Compound, System, Theory, Remark, Isotropic ¹¹⁵In hyperfine coupling a [MHz], Axial ¹¹⁵In hyperfine coupling b (A∥ = a + 2b) [MHz]
cubic In2O3, "silicon dopant on an indium site adjacent to a zinc dopant on an indium site, charge +1, spin 1/2, on the In site with 6 O at a mean 2.19 Å and the In site with 6 O at a mean 2.19 Å, about C1 symmetry, nucleus: In with 6 O at 2.14 to 2.41 Å, 2.19 Å from the atom with the most spin", DD-PBE0 on HSE06 geometries, "a lower, rearranged state exists; the isotropic part lacks core polarization", -85.8, 1.08